Calculated properties

amorphous Ga-Zn-O with Ga:Zn = 2:1, O atom (of a hydroxyl; neighbours Ga at 1.91 Å (which has 3 O), Zn at 1.98 Å (4 O); H at 0.966 Å; 0.97 Å from the defect) at interstitial H (charge -1; as a hydroxyl; nearest metals Zn at 2.3 Å, Ga at 2.5 Å, Ga at 3.1 Å, Zn at 3.4 Å and Ga at 3.4 Å) / DFT-r2SCAN (remark: such values missed their lab check; a learned potential made the glass; metals trap two of the electrons; the sign means little, as η is near 1) / ¹⁷O QCC (C_Q): -6.71 MHz / quadrupole asymmetry parameter η: 0.99
CH3NC(CH2)NCH2 adsorbed on Al/Cu-terminated η2-CuAl(001) (axes b < c < a) / rev-vdW-DF2 / Bader charge on the adsorbate (net): -2.01 e / Δφ on adsorption at 1.23 nm² per adsorbate: -0.02 eV / top harmonic vibrational frequency of the adsorbed species: 3110 cm-1
hydroxylated α-Al2O3(1-102) (4.1 terminal OH/nm², 4.1 bridging OH/nm²), band of the bend of OH bonded to three Al (the 3rd highest in wavenumber of 4 such; one mode per cell) at the reacting site after the step O-H* + HfCl4 → O-HfCl3* + HCl, computational cell 1.2 nm² in area / DFT-PBEsol (remark: not checked against measurements; the product may have lower forms; rough, from few k-points) / absolute IR intensity A per cell (E ∥ surface, both directions summed): 250 km/mol
single Cl-for-O substitution in an amorphous oxide with cation composition In:Ga:Zn = 5:1:3, averaged across sites / DFT-r2SCAN (remark: a learned potential made the glass; not checked against measurements; the sites that gave a value needn't be typical; some of the neutral vacancies are shallow in r2SCAN, and may ionise in a larger cell) / Fermi level, counted upwards from the conduction band minimum, at which the ion takes two electrons and parts into a neutral O vacancy and a distant ion (charge +1): 0.76 eV
amorphous In-Ga-Zn-O (In:Ga:Zn = 5:1:6), O atom (bonded to 3 In at 2.06 to 2.12 Å), melt-quench model no. 7, without defects / r2SCAN with semicore states (remark: such values missed their lab check; a learned potential made the glass) / ¹⁷O QCC (C_Q): 5.04 MHz
RhF6(ads) → RhF5(ads) + F(ads) on Rh(111) at a CO precoverage of 7.9 nm⁻², slab area 1.01 × 10⁻¹⁴ cm² per cell / harmonic transition-state theory on r2SCAN+rVV10//rev-vdW-DF2 (remark: the same calculation in rev-vdW-DF2 missed its lab check on clean surfaces' barriers; the energy of spin polarization is rev-vdW-DF2's; any barrier to entering the layer is left out; the slab's lower magnetic state isn't used; may be too fast, as any rise to the separated fragments isn't counted) / log10(reaction probability per collision from the gas) at 300 °C, site blocking by the layer ignored: 0.0
H3PO4-induced splitting of SiF3-OSi(OH)3 (SiO2 model cluster) at its Si–O bond under aqueous conditions, 4 added explicit waters, c(etchant) = 1 mol/L, along the associative path / ωB97M-V/SMD//B3LYP-D4 (remark: this method missed its lab check; in ωB97M-V/SMD it lies below a neighboring minimum, so is no barrier from that side) / Gibbs free energy change at 25 °C from the separated reactants to transition state 4 (H-transfer step): 32.4 kJ mol⁻¹
tetragonal P42/nmc phase of Hf0.5Zr0.5O2 with La (6.25% of cation sites) and Gd (6.25% of cation sites), charge-balanced by vacancies on 3.12% of the O sublattice, stress-free, Hf14Zr14La2Gd2O62 SQS supercell, one configuration / DFT (LDA) (remark: the same calculation in r2SCAN+rVV10 missed its lab check; the tetragonal cell is distorted, and is tetragonal only on average) / ⟨ε^S⟩, static relative permittivity: 34.5 / lowest principal low-frequency permittivity at constant strain, electronic plus ionic: 25.1 / second-largest principal static permittivity at constant strain: 32.7 / maximum principal value of the clamped static dielectric tensor (constant strain): 45.6
fluorinated monoclinic ZrO2(-111), with 18.0 F per nm², ligand transfer F* + AlCl(CH3)2 → CH3* + AlFCl(CH3), which hands CH3 to a top Zr atom (originally bonded to 5 F and 3 O; already with 2 CH3 in place of as many F), 1.33 nm² cell / RPBE//r2SCAN+rVV10 (remark: not checked against measurements; the starting surface has a lower form; the surface is metastable, as it has a lower form) / ΔE_ads before reaction (negative if bound): 0.03 eV
HfF4(100), ligand transfer F* + BF2Cl → Cl* + BF3, which hands Cl to a top Hf atom (originally bonded to 6 F), periodic surface cell, 1.52 nm² in area / rev-vdW-DF2//r2SCAN+rVV10 (remark: r2SCAN+rVV10 missed its lab check on barriers; a more strongly bound state lies off this path) / overall activation barrier including product desorption (maximum energy increase from any state to a subsequent one): 0.10 eV
CoCp2 adsorbed on hydroxylated monoclinic HfO2(001), with 7.6 bridging OH per nm², coverage 0.95 per nm², intact / r2SCAN+rVV10 / distortion energy of the surface on adsorption: 0.09 eV / adsorbate contribution to the deformation energy: 0.05 eV / interaction energy (E_int) of the distorted fragments, adsorbate and surface: -0.87 eV / E_c^nl contribution to E_ads: -0.50 eV
GaAlAs2:Se (P-4m2, 6.25% of As sites, [Se] = 1.4×10²¹ cm⁻³), long-range-ordered alloy, regularly spaced neutral dopants, constrained to the pristine r2SCAN cell, no SO coupling / LAK on r2SCAN geometries (remark: the same calculation in HSE06 missed its lab check; the sampled k-points may miss some valleys) / E_F − E_V: 2.299 eV / upward shift of the absorption onset energy: 0.366 eV / optical (conductivity) effective mass of electrons: 0.397 m0 / ħω_p: 2.18 eV
beta-Ga2O3 (space group C2/m, monoclinic), beryllium–zirconium complex (Be_Ga–Zr_Ga), charge 0, on the Ga site with 4 O at 1.84 to 1.87 Å and the Ga site with 6 O at 1.94 to 2.08 Å, atom: O with 1 Be at 1.74 Å, 1 Ga at 1.97 Å and 1 Zr at 1.97 Å, 1.7 Å from the defect / DFT-r2SCAN / QTAIM atomic charge of O in the ground state: -1.37 e / Bader charge difference Δq of O (defective minus pristine crystal): -0.07 e
the gas-phase dissociation MnCp(CO)2(N2) → Mn(CO)2(N2) + Cp / r2SCAN-D4//ωB97X-D3(BJ) (remark: not checked against measurements; the double hybrid and the other functionals disagree) / BDE at 0 K: 4.41 eV
interstitial O near the amorphous-SiO2-on-amorphous-InGaZnO4 interface (model 2), distance to interface 2 = 5.2 Å, in a-InGaZnO4, CN(O) = 1 at q = +2, CN(Si) = 1 and CN(Zn) = 2 at q = -2 / DFT-HSE06 (remark: one site in one model; a metastable level; the glass itself may hold the carrier; the defect moves or rebonds away from this site; its depth differs with its charge; this method missed its lab check) / thermodynamic transition level ε(0/-1) relative to the valence band maximum of amorphous InGaZnO4: 1.76 eV / E_C − E_t (0/-1, a-InGaZnO4): 0.86 eV / thermodynamic transition level ε(0/-1) relative to the valence band maximum of amorphous SiO2: 2.50 eV / E_C − E_t (0/-1, a-SiO2): 4.97 eV
Cu2Al3 (space group P-3m1, trigonal), freestanding (10-10) thin film (t = 0.43 nm), 4 atomic layers, Al-terminated on both sides, T = 300 K, transport along [0001] / DFT-r2SCAN (remark: not checked against measurements) / G_ball/W: 4.27 G₀/nm / Sharvin conductance per unit area: 0.777 ×10¹⁵ S/m² / ballistic conductance per area normalized to the bulk value: 1.46 / conductivity relative to bulk at the same constant relaxation time: 1.45